Computed values

Calculations on a 2D slab of VSn$_2$S$_6$ (in-plane strain: +2%, biaxial) with r2SCAN yield a WF of 6.37 eV. With r2SCAN+rVV10, we obtain for a sheet of NbZrS2Te2 a WF of 4.90 eV.